Calculated properties

Q: What does DFT-r2SCAN give for the Σ3 (111)[1-10] symmetric tilt grain boundary in diamond-cubic Ge (remark: not checked against measurements; may not be converged)?
A: The separation energy is 2.56 J/m^2.

Q: What does RPBE give for the Σ39 (752)[-111] symmetric tilt grain boundary in fcc Ir (remark: not checked against measurements)?
A: The separation energy is 3.58 J/m^2.

Q: What does DFT-PBEsol give for the Σ7 (21-30)[0001] symmetric tilt grain boundary in hcp Hf (remark: not checked against measurements; the work of separation may be too high; may not be converged; may depend on the cell's size)?
A: The separation energy is 3.57 J/m^2.

Q: What does DFT-PBEsol give for the Σ41 (443)[1-10] symmetric tilt grain boundary in diamond-cubic Si (remark: not checked against measurements)?
A: The separation energy is 2.80 J/m^2.

Task: estimate the DFT-PBEsol result for the (-131) twin boundary in monoclinic HfO2 (remark: not checked against measurements).
Answer: separation energy 2.48 J/m^2

Q: What does DFT-PBEsol give for Ru (hcp) bicrystal with a (11-27) symmetric tilt boundary, rotation axis [1-100] (remark: not checked against measurements)?
A: The separation energy is 4.91 J/m^2.

Q: What does DFT-PBEsol give for the (31-41) twin boundary of hexagonal close-packed Ti (remark: not checked against measurements; the work of separation may be too high; may not be converged; may depend on the cell's size; the boundary is a wide layer)?
A: The separation energy is 3.92 J/m^2.

Task: estimate the DFT-HSE06 result for the Σ99 (557)[1-10] symmetric tilt grain boundary in rock-salt MgO (remark: not checked against measurements).
Answer: separation energy 2.92 J/m^2

Q: What does RPBE give for the symmetric Σ25 (710) [001] tilt boundary in bcc iron (remark: not checked against measurements)?
A: The separation energy is 3.36 J/m^2.

Q: What does RPBE give for the hcp Ru(0001) / 7.1 O atoms per nm² / fcc Rh(111) junction (listed bottom to top, strain ≤ 0.3%, close-packed rows parallel) (remark: the same calculation in r2SCAN missed its lab check; an idealized interface; the parted faces rebuild)?
A: The separation energy per unit area at the weakest plane is 1.81 J/m^2.

Q: What does DFT-r2SCAN give for the (31-42) twin boundary in WC-type MoP (remark: not checked against measurements)?
A: The separation energy is 2.82 J/m^2.

Task: estimate the RPBE result for the (10-12) twin interface in WC with the WC-type structure (remark: not checked against measurements).
Answer: separation energy 5.96 J/m^2

Task: estimate the DFT-r2SCAN result for the Σ9 (221)[1-10] symmetric tilt grain boundary in rock-salt TiN (remark: not checked against measurements).
Answer: separation energy 3.08 J/m^2

Task: estimate the DFT-r2SCAN result for the (111) twin boundary in MnP-type NiSi (remark: not checked against measurements; the cut leaves faces that lie above the crystal's plain ones).
Answer: separation energy 3.09 J/m^2

Q: What does DFT-r2SCAN give for the Σ13 coincidence site lattice (320)[001] symmetric tilt boundary in body-centred cubic Ta (remark: not checked against measurements)?
A: The separation energy is 4.13 J/m^2.

Q: What does DFT-PBEsol give for the Σ5 (430)/(100)[001] asymmetric tilt grain boundary in bcc W (remark: not checked against measurements)?
A: The separation energy is 5.45 J/m^2.

Task: estimate the DFT-r2SCAN result for the Σ21 (541)[-111] symmetric tilt grain boundary in CsCl-type RhAl (remark: not checked against measurements).
Answer: separation energy 2.87 J/m^2

Task: estimate the DFT-PBEsol result for the Sigma 57 (227)[1-10] symmetrical tilt GB in molybdenum with the bcc structure (remark: not checked against measurements; the work of separation may be too high; may not be converged).
Answer: separation energy 4.79 J/m^2

Q: What does DFT-PBEsol give for the Σ3 (111)[1-10] symmetric tilt grain boundary in rock-salt TaC (remark: not checked against measurements)?
A: The separation energy is 8.85 J/m^2.

Task: estimate the DFT-HSE06 result for the Σ51 (551)[1-10] symmetric tilt grain boundary in diamond-cubic C (remark: not checked against measurements; may not be converged).
Answer: separation energy 8.55 J/m^2

Q: What does RPBE give for the Σ9 (114)[1-10] symmetric tilt grain boundary in bcc Nb (remark: not checked against measurements; a lower structure may exist)?
A: The separation energy is 3.29 J/m^2.

Q: What does DFT-r2SCAN give for the FCC Cu symmetric tilt GB (Σ11, GB plane (113), rotation axis [1-10]) (remark: not checked against measurements)?
A: The separation energy is 3.36 J/m^2.

Task: estimate the DFT-PBEsol result for the Σ3 (111)[1-10] symmetric tilt grain boundary in rock-salt TiC (remark: not checked against measurements).
Answer: separation energy 9.85 J/m^2

Q: What does RPBE give for the (11-20) twin boundary in WC-type TaN (remark: not checked against measurements)?
A: The separation energy is 4.91 J/m^2.

Q: What does DFT-r2SCAN give for CsCl-type NiAl(110) / 15.5 O atoms nm⁻² / CsCl-type NiAl(110) (bottom-to-top order, close-packed directions parallel) (remark: this method missed its lab check; an idealized interface; the parted faces rebuild; it has moments that may be an artifact; a lower structure may exist)?
A: The separation energy per unit area at the weakest plane is 2.19 J/m^2.

Q: What does RPBE give for the Ir2Si-terminated MnP-type IrSi(101) / 2.4 O atoms per nm² / Ir2Si-terminated MnP-type IrSi(101) junction (bottom layer named first, in-plane close-packed rows parallel, upper lead aligned with lower lead) (remark: the same calculation in r2SCAN missed its lab check; an idealized interface; the parted faces rebuild)?
A: The separation energy per unit area at the weakest plane is 2.62 J/m^2.

Q: What does DFT-r2SCAN give for the (11-23)[1-100] symmetric tilt grain boundary in hcp Os (remark: not checked against measurements; the work of separation may be too high; may not be converged)?
A: The separation energy is 6.11 J/m^2.

Task: estimate the DFT-PBEsol result for the Σ35 (513)[11-2] symmetric tilt grain boundary in CsCl-type RuAl (remark: not checked against measurements).
Answer: separation energy 3.91 J/m^2

Q: What does DFT-r2SCAN give for the Σ35 (513)[11-2] symmetric tilt grain boundary in fcc Rh (remark: not checked against measurements)?
A: The separation energy is 4.12 J/m^2.

Task: estimate the DFT-PBEsol result for Re (hcp) bicrystal with a (10-16) symmetric tilt boundary, rotation axis [1-210] (remark: not checked against measurements; may depend on the cell's size).
Answer: separation energy 5.48 J/m^2

Q: What does DFT-r2SCAN give for the (22-41)[1-100] symmetric tilt grain boundary in AlB2-type TiB2 (remark: not checked against measurements)?
A: The separation energy is 5.51 J/m^2.

Q: What does DFT-PBEsol give for CSL Σ3 asymmetric tilt grain boundary (110)/(114), common axis [1-10], in fcc silver (remark: not checked against measurements)?
A: The separation energy is 2.04 J/m^2.